Calculated properties

Compound  Space group  Case  Theory  Remark  Calculated band gap [eV]
LaLuN₂(110) surface  P4/mmm, no. 123  thickness t = 12.4 Å  PBEsol  doubtful: the gap is so narrow that the bands may be crossed or inverted  0.07
Na2SeO3  P321  -  HSE06@PBE  -  5.41